Relaxed structures from a DFT study of these cases:
- O on N's site with added H near the interface of Si3N4 on the polar faces of GaN
- O on N's site near the interface of Si3N4 on the polar faces of GaN

They can include metastable forms and reference structures, such as a clean host or a free molecule. Learned potentials proposed many of the starting structures, and made any amorphous part.

A periodic cell (Ga75H22N145OSi50, charge +2), relaxed in r2SCAN:
293
Lattice="11.4786 0 0 -0.4415 11.4701 0 -0.2932 -0.2245 23.9293" pbc="T T T"
H 7.237 10.278 0.023
N 10.16 1.23 0.445
N 0.033 6.624 0.552
N 9.185 4.401 0.696
N 1.689 0.426 0.84
N 6.997 1.963 0.817
N 3.84 2.712 0.84
N 0.763 3.565 0.842
N 6.134 4.98 0.771
N 2.169 8.853 0.826
N 10.54 9.629 0.777
N 4.302 11.09 0.782
N 3.06 5.774 0.871
N 8.303 7.346 0.938
N 5.266 8.076 0.895
N 7.417 10.395 1.01
Ga 8.744 2.496 1.241
Ga 0.406 1.674 1.342
Ga 10.134 7.835 1.335
Ga 9.231 10.965 1.298
Ga 6.528 0.263 1.435
Ga 3.375 0.898 1.446
Ga 5.688 3.17 1.397
Ga 10.952 4.872 1.42
Ga 4.755 6.261 1.407
Ga 1.786 7.027 1.355
Ga 0.842 10.176 1.372
Ga 2.586 4.082 1.456
Ga 7.847 5.552 1.466
Ga 3.917 9.335 1.484
Ga 6.998 8.609 1.557
N 0.36 1.731 3.327
N 8.798 2.498 3.285
N 1.695 7.085 3.35
N 10.104 7.841 3.309
N 9.219 10.923 3.289
N 6.531 0.182 3.396
N 3.475 0.941 3.403
N 5.649 3.256 3.366
N 2.574 3.997 3.404
N 10.966 4.825 3.355
N 7.878 5.54 3.402
N 4.815 6.314 3.387
N 3.91 9.356 3.41
N 0.815 10.114 3.357
N 7.001 8.605 3.468
Ga 7.001 1.983 3.924
Ga 1.684 0.44 3.969
Ga 10.101 1.217 3.96
Ga 3.899 2.725 4.015
Ga 0.812 3.494 3.971
Ga 9.213 4.257 3.98
Ga 6.092 5.021 4.004
Ga 3.024 5.801 3.968
Ga -0.047 6.606 3.995
Ga 8.354 7.336 4.002
Ga 2.123 8.857 4.008
Ga 10.533 9.639 3.96
Ga 7.456 10.42 3.993
Ga 4.341 11.148 4.042
Ga 5.227 8.078 4.051
N 10.108 1.191 5.933
N 6.983 1.966 5.909
N 0.825 3.489 5.937
N 3.019 5.796 5.947
N 10.531 9.631 5.936
N 1.688 0.446 5.954
N 3.902 2.732 5.976
N 9.216 4.258 5.998
N 6.102 5.022 5.961
N -0.061 6.59 5.956
N 8.343 7.346 5.965
N 5.226 8.087 5.999
N 2.131 8.869 5.966
N 7.452 10.405 5.961
N 4.337 11.148 5.995
Ga 8.744 2.406 6.495
Ga 11.043 4.795 6.519
Ga 7.849 5.571 6.506
Ga 6.546 0.19 6.583
Ga 3.443 0.954 6.609
Ga 0.386 1.716 6.606
Ga 5.666 3.23 6.578
Ga 2.586 4.012 6.588
Ga 4.773 6.294 6.593
Ga 1.722 7.086 6.582
Ga 10.107 7.873 6.592
Ga 6.995 8.625 6.567
Ga 3.89 9.365 6.602
Ga 0.811 10.143 6.607
Ga 9.219 10.889 6.595
N 8.742 2.416 8.488
N 5.666 3.231 8.541
N 11.021 4.781 8.516
N 7.888 5.546 8.515
N 1.712 7.08 8.534
N 6.999 8.607 8.544
N 3.888 9.346 8.549
N 6.541 0.177 8.556
N 3.443 0.958 8.572
N 0.386 1.72 8.589
N 2.574 4.01 8.556
Ga 9.237 4.205 8.601
N 4.792 6.276 8.552
N 10.099 7.889 8.577
N 0.812 10.138 8.588
N 9.213 10.891 8.564
Ga -0.047 6.595 9.133
Ga 8.333 7.346 9.061
Ga 5.218 8.073 9.134
Ga 10.101 1.197 9.187
Ga 6.967 1.959 9.175
Ga 3.89 2.739 9.21
Ga 0.845 3.491 9.244
Ga 6.114 4.999 9.162
Ga 3.007 5.79 9.191
Ga 2.131 8.855 9.217
Ga 7.444 10.397 9.178
Ga 4.309 11.131 9.171
Ga 1.708 0.432 9.275
Ga 10.549 9.683 9.28
H 9.027 4.923 10.329
N 10.05 1.261 11.123
N 6.985 1.971 11.142
N 6.12 4.995 11.12
N 2.983 5.8 11.14
N -0.077 6.638 11.056
O 8.319 7.356 11.054
N 5.245 8.043 11.074
N 4.275 11.094 11.11
N 3.885 2.757 11.166
N 0.816 3.529 11.243
N 9.166 4.442 11.211
N 2.14 8.835 11.177
N 7.438 10.393 11.152
N 1.705 0.429 11.257
N 10.537 9.753 11.315
Ga 6.465 0.164 11.719
Ga 8.75 2.556 11.686
Ga 11.013 4.886 11.717
Ga 4.753 6.261 11.716
Ga 6.933 8.654 11.733
Ga 5.643 3.202 11.792
Ga 1.68 7.062 11.825
Ga 10.169 7.931 11.771
Ga 3.921 9.292 11.759
Ga 3.477 0.961 11.869
Ga 0.345 1.708 11.86
Ga 2.602 4.048 11.937
Ga 7.723 5.622 11.908
Ga 9.122 11.022 11.897
Ga 0.944 10.117 12.028
H 3.725 1.107 13.439
H 0.186 1.505 13.39
N 6.115 0.008 13.548
N 8.952 2.975 13.528
N 10.806 5.21 13.62
N 5.028 6.1 13.596
N 9.997 7.819 13.629
N 6.994 8.263 13.571
N 8.083 5.799 13.726
N 1.402 7.136 13.738
N 4.067 8.684 13.738
N 2.951 4.288 13.799
N 9.04 0.001 13.923
N 5.579 3.135 13.86
N 1.572 9.819 13.955
H 6.55 3.382 14.089
H -0.011 4.541 14.066
Si 9.171 4.578 14.119
H 4.272 9.618 14.131
Si 8.413 7.454 14.194
Si 5.495 7.608 14.206
Si -0.204 6.844 14.295
Si 4.555 4.65 14.366
H 0.461 2.652 14.47
Si 2.39 8.342 14.492
H 9.341 10.983 14.486
Si 5.608 1.333 14.594
Si 6.973 11.19 14.626
Si 8.85 1.734 14.706
N 0.556 3.407 15.151
N 7.273 1.39 15.271
Si 2.181 3.911 15.277
Si 0.901 10.601 15.256
N 1.525 0.809 15.498
N 10.676 10.639 15.676
N 3.377 2.742 15.841
N 9.211 4.309 15.772
N 4.665 0.462 15.901
N 10.112 1.835 15.894
N 5.708 7.658 15.905
N 8.483 7.897 15.871
N 6.596 10.181 15.922
N -0.387 6.799 16.026
N 4.714 4.838 16.087
Si 10.631 3.451 16.197
N 2.815 8.043 16.166
Si -0.097 0.798 16.285
Si 3.023 1.181 16.28
H 9.035 5.088 16.395
N 1.956 5.264 16.395
Si 7.043 8.605 16.463
Si 9.813 7.596 16.924
Si 4.384 7.929 16.907
N 1.297 10.026 16.891
Si 5.277 10.87 16.929
Si 4.544 3.344 16.988
H 6.442 2.077 17.082
Si 3.45 5.399 17.209
Si 0.508 5.754 17.17
Si -0.355 10.197 17.305
N 4.254 9.579 17.526
N 11.088 4.211 17.626
Si 2.517 9.17 17.613
N 5.7 2.364 17.724
H 6.818 6.045 17.843
N 2.594 1.357 17.923
N -0.139 0.317 18.001
N 10.313 8.92 17.955
N 9.401 6.434 18.095
N 4.072 6.701 18.103
N 6.857 0.123 18.175
N 3.496 4.004 18.195
N 7.089 8.773 18.164
H 2.063 0.61 18.346
N 0.609 6.751 18.596
H 8.728 2.145 18.697
Si 7.929 5.99 18.807
Si 2.676 2.732 18.94
Si 7.377 10.367 18.894
N 9.653 2.207 19.115
Si 10.067 3.887 19.068
Si 5.912 1.276 19.161
N 8.362 4.426 19.346
N 2.111 8.853 19.34
Si 10.368 0.686 19.422
Si 10.571 6.513 19.386
N 8.985 10.675 19.508
Si 6.507 8.127 19.733
Si 10.115 9.3 19.661
Si 4.284 6.277 19.835
N 4.981 -0.071 19.953
N 1.306 3.029 19.97
Si 1.611 7.27 19.952
N 3.827 2.296 20.113
N 10.936 4.979 20.086
N 5.434 4.901 20.172
N 2.572 5.861 20.275
N 7.503 6.862 20.256
N 9.901 7.772 20.327
N 4.898 7.925 20.277
N 6.646 9.756 20.326
N 6.409 2.472 20.376
Si 7.121 4.037 20.445
N 2.147 0.322 20.506
Si 1.135 4.654 20.621
N -0.023 9.89 20.611
Si 1.721 10.067 20.591
Si 3.78 0.738 20.797
Si 4.902 3.366 20.761
Si 4.783 9.735 20.811
N 10.992 0.939 21.137
Si 1.134 1.598 21.058
H -0.382 10.704 21.128
Si 8.697 7.375 21.483
H 0.17 8.234 21.532
N 0.709 7.368 21.57
N 3.139 9.876 21.682
Si 7.263 10.097 21.926
N 8.365 0.289 22.147
N 7.366 4.302 22.184
N 0.782 4.83 22.33
N 8.208 8.749 22.334
N 4.519 3.637 22.419
N 9.55 6.027 22.374
N 5.532 10.146 22.413
H 7.561 0.835 22.481
N 4.081 0.939 22.475
Si 9.804 1.261 22.495
N 1.677 2.299 22.543
N 10.122 3.035 22.526
H 5.496 6.124 22.575
Si -0.159 6.236 22.651
Si 8.972 4.397 22.842
Si 5.789 4.725 22.946
Si 3.43 2.405 23.046
Si 0.383 3.352 23.045
Si 4.051 10.826 22.96
H 1.936 8.626 23.733
H 10.175 9.387 23.684
H 5.014 7.907 23.804
H 7.949 7.266 23.854

A periodic cell (Ga75H22N145OSi50, charge +2), relaxed in r2SCAN:
293
Lattice="11.4786 0 0 -0.4415 11.4701 0 -0.2932 -0.2245 23.9293" pbc="T T T"
H 7.217 10.316 0.031
N 10.148 1.241 0.449
N 0.021 6.639 0.548
N 9.172 4.413 0.693
N 6.977 1.976 0.811
N 3.827 2.722 0.848
N 0.749 3.574 0.845
N 6.115 4.99 0.768
N 2.155 8.869 0.832
N 10.526 9.651 0.781
N 4.292 11.099 0.792
N 1.674 0.444 0.861
N 3.045 5.782 0.878
N 8.286 7.369 0.921
N 5.25 8.088 0.901
N 7.403 10.414 1.019
Ga 8.726 2.505 1.237
Ga 10.115 7.854 1.325
Ga 9.217 10.984 1.31
Ga 6.514 0.283 1.449
Ga 0.388 1.69 1.358
Ga 5.676 3.183 1.407
Ga 10.939 4.887 1.415
Ga 7.829 5.575 1.445
Ga 4.74 6.271 1.411
Ga 1.774 7.042 1.353
Ga 0.828 10.192 1.382
Ga 3.364 0.91 1.456
Ga 2.569 4.09 1.464
Ga 3.904 9.348 1.493
Ga 6.983 8.626 1.56
N 0.341 1.754 3.348
N 8.779 2.508 3.266
N 10.947 4.849 3.347
N 1.685 7.105 3.347
N 10.081 7.869 3.298
N 9.203 10.952 3.302
N 6.518 0.205 3.41
N 3.46 0.958 3.416
N 5.636 3.271 3.379
N 2.552 4.01 3.419
N 7.849 5.569 3.372
N 4.795 6.329 3.393
N 3.896 9.375 3.419
N 0.8 10.135 3.368
N 6.985 8.624 3.471
Ga 6.996 2.004 3.946
Ga 9.172 4.276 3.938
Ga 1.667 0.462 3.979
Ga 10.076 1.249 3.984
Ga 3.884 2.743 4.027
Ga 0.784 3.522 3.986
Ga 6.081 5.042 4.01
Ga 3.006 5.816 3.972
Ga -0.066 6.64 3.972
Ga 8.334 7.348 4.004
Ga 2.11 8.875 4.012
Ga 10.513 9.664 3.962
Ga 7.441 10.439 4.001
Ga 5.212 8.093 4.054
Ga 4.33 11.166 4.053
N 6.992 1.993 5.933
N 9.153 4.283 5.898
N -0.085 6.64 5.925
N 10.511 9.67 5.937
N 1.671 0.474 5.973
N 10.084 1.24 5.966
N 3.877 2.752 5.994
N 0.765 3.545 5.974
N 6.087 5.042 5.966
N 2.996 5.805 5.958
N 8.325 7.355 5.967
N 5.21 8.101 6.002
N 2.118 8.886 5.972
N 7.441 10.423 5.968
N 4.329 11.167 6.007
Ga 10.9 4.858 6.426
Ga 7.848 5.565 6.544
Ga 6.545 0.216 6.591
Ga 3.434 0.968 6.618
Ga 0.366 1.752 6.614
Ga 8.746 2.499 6.567
Ga 5.659 3.249 6.574
Ga 2.546 4.026 6.591
Ga 4.758 6.305 6.592
Ga 1.697 7.097 6.574
Ga 10.082 7.911 6.58
Ga 6.983 8.639 6.565
Ga 3.88 9.38 6.605
Ga 0.795 10.159 6.602
Ga 9.201 10.93 6.603
H 0.172 4.38 8.439
N 10.831 4.974 8.406
N 8.768 2.498 8.536
N 5.687 3.239 8.538
N 7.859 5.577 8.514
N 1.709 7.077 8.531
N 6.984 8.629 8.541
N 6.545 0.195 8.565
N 3.445 0.957 8.59
N 0.4 1.692 8.623
N 2.578 3.995 8.589
N 4.764 6.281 8.552
N 10.075 7.941 8.568
N 3.885 9.354 8.554
N 0.806 10.115 8.588
N 9.205 10.927 8.575
Ga 8.315 7.361 9.046
Ga 9.155 4.288 9.12
Ga -0.063 6.687 9.132
Ga 5.214 8.076 9.134
Ga 10.078 1.227 9.216
Ga 7.001 1.972 9.186
Ga 3.967 2.721 9.222
Ga 6.104 5.022 9.153
Ga 2.999 5.797 9.216
Ga 2.139 8.846 9.221
Ga 7.44 10.408 9.186
Ga 4.325 11.13 9.182
Ga 1.732 0.358 9.294
Ga 10.528 9.709 9.288
Ga 1.166 3.158 9.515
N 9.21 4.345 11.038
N -0.066 6.621 11.046
O 8.341 7.367 11.031
N 6.142 4.982 11.107
N 5.25 8.03 11.074
N 4.282 11.082 11.12
N 10.066 1.232 11.154
N 7.002 1.957 11.156
N 3.902 2.746 11.18
N 3.001 5.784 11.16
N 2.147 8.817 11.179
N 7.439 10.379 11.161
N 1.715 0.407 11.273
N 10.544 9.741 11.322
N 0.851 3.474 11.352
Ga 6.474 0.157 11.731
Ga 8.778 2.553 11.709
Ga 10.969 4.856 11.663
Ga 7.852 5.547 11.749
Ga 4.793 6.243 11.725
Ga 6.941 8.63 11.732
Ga 5.674 3.2 11.802
Ga 1.686 7.041 11.832
Ga 10.174 7.916 11.767
Ga 3.929 9.276 11.765
Ga 3.492 0.944 11.888
Ga 0.334 1.629 11.943
Ga 9.118 10.996 11.915
Ga 2.65 4.05 11.999
Ga 0.949 10.087 12.044
H 3.697 1.096 13.454
H 0.191 1.409 13.463
N 8.964 2.946 13.548
N 6.119 0.005 13.56
N 10.815 5.187 13.583
N 8.11 5.769 13.614
N 5.036 6.087 13.608
N 10.003 7.801 13.625
N 6.996 8.25 13.572
N 1.407 7.12 13.74
N 4.068 8.672 13.741
N 2.974 4.284 13.835
N 9.044 -0.021 13.938
N 5.595 3.126 13.877
H 0.003 4.518 14.015
N 1.57 9.803 13.962
H 6.569 3.372 14.097
Si 9.176 4.562 14.091
H 4.272 9.605 14.136
Si 8.41 7.412 14.162
Si 5.499 7.597 14.209
Si -0.202 6.82 14.285
Si 4.58 4.643 14.391
H 0.473 2.637 14.485
Si 2.392 8.326 14.497
H 9.344 10.96 14.502
Si 5.628 1.327 14.616
Si 6.976 11.171 14.635
Si 8.859 1.711 14.723
N 0.563 3.402 15.153
N 7.285 1.37 15.293
Si 2.188 3.9 15.299
Si 0.903 10.591 15.263
N 1.535 0.798 15.511
N 10.677 10.638 15.678
N 9.216 4.323 15.751
N 4.673 0.454 15.911
N 10.119 1.832 15.908
N 3.384 2.731 15.859
N 5.704 7.644 15.908
N 8.475 7.848 15.854
N 6.601 10.162 15.929
N -0.383 6.778 16.018
N 4.729 4.827 16.11
Si 10.628 3.454 16.189
N 2.815 8.031 16.17
Si -0.089 0.794 16.299
Si 3.032 1.17 16.293
H 9.044 5.101 16.376
N 1.963 5.253 16.409
Si 7.048 8.58 16.46
Si 9.809 7.574 16.911
Si 4.383 7.919 16.912
N 1.293 10.01 16.894
Si 5.282 10.855 16.937
Si 4.55 3.334 17.005
H 6.448 2.066 17.096
Si 3.456 5.388 17.224
Si 0.509 5.744 17.172
Si -0.36 10.185 17.305
N 4.253 9.568 17.531
N 11.083 4.204 17.623
Si 2.516 9.159 17.618
N 5.705 2.353 17.737
H 6.815 6.033 17.843
N 2.595 1.345 17.934
N 10.3 8.906 17.943
N -0.137 0.304 18.009
N 9.399 6.42 18.092
N 4.073 6.695 18.112
N 6.855 0.109 18.182
N 3.498 3.993 18.208
N 7.09 8.757 18.164
H 2.06 0.6 18.355
N 0.607 6.746 18.595
H 8.729 2.134 18.695
Si 7.927 5.979 18.806
Si 2.674 2.721 18.95
Si 7.375 10.352 18.895
N 9.652 2.196 19.117
Si 10.065 3.877 19.067
Si 5.912 1.264 19.172
N 8.359 4.415 19.348
N 2.111 8.845 19.344
Si 10.366 0.676 19.428
Si 10.568 6.504 19.383
N 8.983 10.664 19.507
Si 6.503 8.116 19.735
Si 10.111 9.288 19.653
Si 4.281 6.27 19.843
N 4.978 -0.079 19.963
N 1.302 3.021 19.976
Si 1.608 7.264 19.954
N 3.824 2.286 20.122
N 10.934 4.971 20.084
N 5.429 4.892 20.176
N 2.567 5.854 20.278
N 7.5 6.85 20.256
N 9.897 7.763 20.322
N 4.895 7.917 20.286
N 6.642 9.745 20.329
N 6.406 2.463 20.386
Si 7.117 4.03 20.449
N 2.142 0.315 20.516
Si 1.131 4.648 20.624
N -0.027 9.883 20.602
Si 1.718 10.06 20.594
Si 3.776 0.73 20.807
Si 4.898 3.358 20.767
Si 4.78 9.727 20.819
N 10.987 0.931 21.143
Si 1.129 1.591 21.065
H -0.389 10.694 21.121
Si 8.694 7.366 21.48
H 0.164 8.23 21.527
N 0.704 7.365 21.568
N 3.136 9.872 21.689
Si 7.261 10.089 21.929
N 8.361 0.282 22.148
N 7.357 4.303 22.186
N 0.775 4.828 22.332
N 8.207 8.74 22.333
N 4.508 3.636 22.421
N 9.545 6.023 22.369
N 5.529 10.142 22.419
H 7.552 0.831 22.466
N 4.073 0.938 22.484
Si 9.797 1.259 22.499
N 10.114 3.034 22.526
N 1.668 2.296 22.55
H 5.483 6.126 22.568
Si -0.166 6.236 22.65
Si 8.963 4.397 22.841
Si 5.776 4.728 22.944
Si 0.373 3.352 23.048
Si 4.048 10.826 22.968
Si 3.421 2.405 23.053
H 1.923 8.649 23.739
H 10.164 9.416 23.689
H 7.931 7.312 23.841
H 4.997 7.92 23.81

A periodic cell (Ga75H22N145OSi50, charge +1, net moment 1 μB), relaxed in r2SCAN:
293
Lattice="11.4786 0 0 -0.4415 11.4701 0 -0.2932 -0.2245 23.9293" pbc="T T T"
H 7.234 10.306 0.021
N 10.16 1.234 0.442
N 0.033 6.632 0.544
N 9.184 4.406 0.687
N 1.687 0.435 0.835
N 6.994 1.97 0.797
N 3.841 2.717 0.839
N 0.762 3.569 0.837
N 6.133 4.984 0.764
N 2.168 8.861 0.824
N 10.539 9.639 0.776
N 4.304 11.095 0.783
N 3.06 5.78 0.862
N 8.304 7.358 0.925
N 5.266 8.082 0.89
N 7.416 10.407 1.009
Ga 8.739 2.502 1.247
Ga 10.134 7.844 1.34
Ga 9.232 10.974 1.308
Ga 6.53 0.278 1.444
Ga 3.372 0.905 1.45
Ga 0.404 1.68 1.352
Ga 5.693 3.176 1.405
Ga 10.951 4.878 1.416
Ga 4.754 6.266 1.408
Ga 1.786 7.034 1.357
Ga 0.842 10.186 1.376
Ga 2.585 4.089 1.458
Ga 7.847 5.564 1.457
Ga 3.917 9.341 1.486
Ga 6.999 8.618 1.554
N 0.356 1.745 3.329
N 8.797 2.51 3.267
N 10.968 4.838 3.337
N 1.693 7.096 3.344
N 10.105 7.853 3.305
N 9.219 10.941 3.29
N 6.534 0.201 3.398
N 3.474 0.954 3.4
N 5.655 3.268 3.366
N 2.572 4.007 3.401
N 7.876 5.555 3.38
N 4.816 6.323 3.383
N 3.91 9.369 3.406
N 0.814 10.129 3.353
N 7.003 8.618 3.46
Ga 7.012 2.001 3.948
Ga 1.682 0.455 3.975
Ga 10.092 1.239 3.978
Ga 3.902 2.74 4.017
Ga 0.805 3.512 3.982
Ga 9.211 4.272 3.973
Ga 6.103 5.036 4.014
Ga 3.023 5.812 3.967
Ga -0.052 6.61 4.002
Ga 8.352 7.342 4.007
Ga 5.229 8.091 4.048
Ga 2.121 8.868 4.008
Ga 10.53 9.653 3.964
Ga 7.457 10.433 3.997
Ga 4.343 11.163 4.045
N 10.094 1.225 5.944
N 7.005 1.992 5.923
N 0.812 3.512 5.94
N 9.216 4.281 5.932
N 3.017 5.811 5.937
N 10.527 9.654 5.929
N 1.687 0.464 5.952
N 3.905 2.75 5.971
N 6.118 5.043 5.964
N -0.068 6.593 5.952
N 8.344 7.354 5.956
N 5.227 8.107 5.987
N 2.129 8.884 5.959
N 7.454 10.419 5.955
N 4.341 11.168 5.99
Ga 6.557 0.213 6.583
Ga 3.445 0.973 6.607
Ga 0.378 1.736 6.607
Ga 8.763 2.49 6.56
Ga 5.674 3.25 6.581
Ga 2.578 4.027 6.58
Ga 10.991 4.795 6.563
Ga 7.889 5.564 6.55
Ga 4.777 6.311 6.577
Ga 1.71 7.096 6.573
Ga 10.105 7.887 6.587
Ga 7.004 8.633 6.566
Ga 3.89 9.383 6.596
Ga 0.808 10.159 6.603
Ga 9.215 10.917 6.598
N 6.545 0.197 8.55
N 8.759 2.493 8.516
N 5.673 3.252 8.54
N 2.578 4.022 8.545
N 11.011 4.797 8.518
N 7.903 5.581 8.511
N 4.774 6.306 8.528
N 1.708 7.102 8.521
N 6.999 8.63 8.528
N 3.886 9.372 8.541
N 3.444 0.977 8.566
N 0.384 1.734 8.585
N 10.108 7.914 8.55
N 0.813 10.156 8.577
N 9.21 10.915 8.566
Ga 9.23 4.287 9.052
Ga 6.139 5.047 9.12
Ga -0.057 6.606 9.115
Ga 8.342 7.367 9.091
Ga 5.224 8.098 9.106
Ga 10.085 1.232 9.185
Ga 6.994 1.981 9.163
Ga 3.899 2.757 9.203
Ga 0.839 3.513 9.223
Ga 2.993 5.805 9.161
Ga 2.128 8.872 9.202
Ga 7.441 10.41 9.181
Ga 4.315 11.155 9.165
Ga 1.704 0.45 9.264
Ga 10.547 9.695 9.27
N 9.291 4.284 10.986
N 5.992 5.038 11.028
N -0.094 6.65 11.042
O 8.403 7.55 10.987
N 10.048 1.257 11.13
N 6.989 1.949 11.137
N 2.916 5.809 11.126
N 5.242 8.067 11.058
N 4.27 11.106 11.106
N 1.699 0.431 11.24
N 3.872 2.743 11.168
N 0.83 3.524 11.23
H 8.633 5.026 11.22
N 2.14 8.844 11.169
N 7.423 10.4 11.159
N 10.558 9.765 11.309
Ga 4.67 6.304 11.595
Ga 6.462 0.156 11.728
Ga 8.748 2.556 11.713
Ga 5.647 3.185 11.73
Ga 11.007 4.878 11.656
Ga 10.127 7.936 11.734
Ga 6.983 8.607 11.689
Ga 3.921 9.306 11.73
Ga 0.342 1.709 11.844
Ga 1.635 7.083 11.807
Ga 3.459 0.957 11.868
Ga 2.596 4.042 11.92
Ga 9.125 11.013 11.863
Ga 0.932 10.125 12.004
Ga 6.847 5.209 12.741
H 3.637 1.049 13.439
H 0.219 1.513 13.382
N 5.164 5.998 13.549
N 6.097 -0.035 13.565
N 8.994 2.947 13.556
N 10.841 5.206 13.587
N 10.038 7.854 13.62
N 7.004 8.229 13.556
N 1.416 7.124 13.735
N 4.075 8.611 13.727
N 2.928 4.307 13.805
N 8.219 5.832 13.757
N 9.04 -0.024 13.928
N 5.487 3.004 13.981
H 0.042 4.548 14.009
N 1.593 9.81 13.958
H 6.478 3.231 14.121
Si 9.242 4.556 14.113
H 4.302 9.544 14.113
Si 8.462 7.487 14.178
Si 5.521 7.59 14.197
Si -0.194 6.848 14.276
Si 4.526 4.553 14.387
H 0.451 2.637 14.46
Si 2.392 8.328 14.486
H 9.342 10.95 14.475
Si 5.597 1.27 14.636
Si 6.975 11.159 14.623
Si 8.855 1.7 14.719
N 0.546 3.384 15.153
N 7.279 1.346 15.282
Si 2.158 3.9 15.284
Si 0.912 10.582 15.258
N 1.522 0.79 15.508
N 10.687 10.613 15.687
N 9.234 4.292 15.772
N 4.646 0.431 15.933
N 10.109 1.807 15.92
N 3.343 2.737 15.862
N 5.716 7.624 15.898
N 8.501 7.926 15.864
N 6.582 10.156 15.924
N -0.387 6.79 16.017
N 4.697 4.83 16.09
Si 10.634 3.424 16.206
N 2.823 8.024 16.163
Si -0.095 0.774 16.291
Si 3.01 1.169 16.292
H 9.073 5.089 16.375
N 1.944 5.253 16.4
Si 7.048 8.589 16.461
Si 9.819 7.596 16.917
Si 4.389 7.904 16.902
N 1.315 10.013 16.899
Si 5.272 10.842 16.939
Si 4.529 3.332 16.992
H 6.43 2.066 17.073
Si 3.434 5.387 17.215
Si 0.496 5.744 17.167
Si -0.337 10.181 17.314
N 4.265 9.544 17.54
N 11.092 4.195 17.631
Si 2.526 9.146 17.618
N 5.692 2.353 17.719
H 6.82 6.033 17.837
N 2.588 1.345 17.936
N -0.13 0.298 18.012
N 10.328 8.907 17.963
N 9.402 6.429 18.087
N 4.07 6.685 18.104
N 6.855 0.107 18.175
N 3.489 3.995 18.204
N 7.089 8.755 18.164
H 2.069 0.595 18.366
N 0.609 6.74 18.594
H 8.739 2.13 18.682
Si 7.932 5.98 18.799
Si 2.668 2.722 18.947
Si 7.377 10.352 18.893
N 9.655 2.193 19.119
Si 10.069 3.874 19.068
Si 5.912 1.264 19.157
N 8.363 4.414 19.338
N 2.112 8.84 19.345
Si 10.372 0.672 19.427
Si 10.57 6.505 19.381
N 8.984 10.662 19.509
Si 6.506 8.114 19.734
Si 10.117 9.289 19.663
Si 4.283 6.265 19.836
N 4.977 -0.078 19.951
N 1.298 3.019 19.974
Si 1.609 7.259 19.954
N 3.822 2.289 20.118
N 10.932 4.972 20.084
N 5.434 4.89 20.165
N 2.571 5.851 20.276
N 7.504 6.848 20.251
N 9.901 7.761 20.325
N 4.898 7.912 20.28
N 6.643 9.744 20.325
N 6.407 2.463 20.368
Si 7.122 4.028 20.441
N 2.145 0.312 20.512
Si 1.129 4.646 20.622
N -0.022 9.88 20.616
Si 1.723 10.057 20.595
Si 3.779 0.731 20.8
Si 4.901 3.358 20.758
Si 4.783 9.727 20.813
N 10.992 0.926 21.142
Si 1.132 1.588 21.064
H -0.381 10.693 21.135
Si 8.697 7.362 21.479
H 0.172 8.228 21.53
N 0.709 7.36 21.567
N 3.141 9.87 21.684
Si 7.264 10.089 21.925
N 8.365 0.28 22.148
N 7.366 4.296 22.176
N 0.778 4.825 22.328
N 8.208 8.739 22.325
N 4.52 3.633 22.413
N 9.55 6.02 22.367
N 5.533 10.141 22.41
H 7.564 0.821 22.497
N 4.083 0.936 22.474
Si 9.804 1.255 22.503
N 1.678 2.296 22.543
N 10.123 3.03 22.52
H 5.498 6.119 22.563
Si -0.16 6.233 22.654
Si 8.971 4.391 22.84
Si 5.789 4.721 22.944
Si 3.431 2.403 23.048
Si 0.382 3.348 23.046
Si 4.055 10.825 22.964
H 1.936 8.635 23.732
H 10.174 9.398 23.684
H 7.954 7.287 23.844
H 5.011 7.913 23.799
